According to r²SCAN, the (01-11) facet of Ba2InRuO6 (space group P-3m1) (remark: may be polar) has a surface energy per unit area of 1.04 J/m².
According to r²SCAN+U, the (20-1) facet of Fe11O12 (space group P-1) has a ΔE_ads(H2O) at a metal/metalloid cation site of -0.69 eV, a ΔE_ads(CO) at a metal/metalloid cation site of -0.52 eV and a cation-site adsorption energy of CO relative to that of H2O of 0.17 eV.
At the r²SCAN level, Cd at infinite dilution in Ta3GaC (space group Cmcm) shows an enthalpy of solution of Cd of 1.87 eV, an enthalpy of solution of Cd at saturation of 1.87 eV and a change in crystal volume on incorporating a single cadmium impurity of 5.4 Å^3.
At the r²SCAN+rVV10 level, the (112) facet of Cu2HgSnTe2S2 (space group P1) (remark: may be polar) shows a surface energy per unit area of 0.49 J/m².
According to r²SCAN+U, MgMnTe2 (space group P-4m2) has a K_0 of 38 GPa.
At the the study of adsorption in BEEF-vdW (on RPBE's structures) level, the (110) facet of Cu3AsSe4 (space group P-43m) shows a σ_BEEF-vdW(ΔE_ads(H)) of 0.10 eV, a BEEF-vdW ensemble standard deviation of the CO adsorption energy of 0.14 eV and a BEEF-vdW ensemble spread of the difference between the H* and CO* binding energies of 0.16 eV.
According to r²SCAN, Fe at infinite dilution in RuB (ruthenium monoboride) (space group P-6m2) has an enthalpy of solution of Fe of 0.80 eV, an enthalpy of solution of Fe at saturation of 0.98 eV and a change in crystal volume on incorporating a single iron impurity of -3.1 Å^3.
According to r²SCAN, Hf4MnZn3 (space group P4/mmm) has an E_f of -0.22 eV/atom.
At the r²SCAN level, the (201) facet of V2Cr2C3 (space group C2/m) shows a surface energy per unit area of 2.14 J/m².
At the r²SCAN+rVV10 level, a neutral vacant Cu site in sulvanite-type copper vanadium telluride shows a vacancy-induced change in total magnetic moment of 0.00 μB.
According to DD-r²SCANH, beta-sodium aluminum dioxide has a DD-r2SCANH minimum direct gap minus fundamental gap of 0.06 eV.
According to HSE, Cs2AgHg2Br8 (space group C2/m) has a theoretical minimum direct band gap of 1.27 eV.
According to r²SCAN+rVV10, TiSnSb (space group Fddd) has an E_f of -0.37 eV/atom.
At the r²SCAN level, Li3FeAl2O6 (space group C2/m) shows an E_f of -2.59 eV/atom.
According to r²SCAN+D4, ZrNb2Te6 (space group C2/m) (no spin) has an average volume per atom of 28.5 Å³/atom.
At the r²SCAN level, KCuTe2 (space group P21/c) shows an E_f of -0.53 eV/atom.
According to r²SCAN, CsCl-type TaRu has an E_f of -0.33 eV/atom.
At the r²SCAN level, LaGe2 (space group Cmmm) shows a total magnetic moment per atom of 0.00 μ_B/atom.
According to r²SCAN+rVV10, the (10-17) surface of In2BiTe (space group R-3m) has a surface energy per unit area of 0.48 J/m².
According to r²SCAN, MnZr7O16 (space group P1) has a density of 5.69 g/cm^3, a signed distance to the hull of all other phases (positive above) of 45 meV/atom and a cohesive energy E_c of 7.17 eV/atom.
At the r²SCAN+rVV10 level, Y4Sb3Se (space group Cmmm) shows an elongation of the crystal's equilibrium form of 1.06, a Wulff shape flatness of 1.001, an area-averaged γ of the equilibrium crystal shape (ECS) of 0.71 J/m², a formation energy at a particle size of 5 nm of -1.391 eV/atom and a sphericity of the equilibrium crystal shape of 0.81.
According to the study of adsorption in BEEF-vdW (on RPBE's structures), the (101) facet of SrMgSn (space group Pnma) has a σ_BEEF-vdW(ΔE_ads(H)) of 0.18 eV, a BEEF-vdW ensemble standard deviation of the CO adsorption energy of 0.25 eV and a BEEF-vdW ensemble spread of the difference between the H* and CO* binding energies of 0.12 eV.
At the r²SCANh level, anti-Th3P4-type La4Sb3 shows a density of 6.68 g/cm^3 and a signed distance to the hull of all other phases (positive above) of 23 meV/atom.
According to r²SCAN+rVV10, Hf2SnSb3 (space group Pmn2_1) has an E_f of -0.47 eV/atom.